Calculated properties

ωB97X-D3(BJ) run on gaseous Ni(OH)(iPr-amd)⁺, quartet, cation of: (N,N'-diisopropylacetamidinato)(hydroxo)nickel (remark: a ground state's spin is unsure) finished: zero-point energy = 7.010 eV